Simulation summary

Formula	Space group	Theory	Result
cesium pentafluoroaluminate (Cs2AlF5)	P4/mmm, tetragonal	r²SCAN	E_f -3.4 eV/atom
LaCrSb2	P4/nmm, tetragonal	GGA-PBE	E_f -0.6 eV/atom
CoMnFeO4	C2/c, monoclinic	r2SCAN+U	density 5.22 g/cc; E_compound − E_competing phases 12 meV/atom
KCd4Sb3	R-3m, rhombohedral	r2SCAN+rVV10	bulk modulus 33 GPa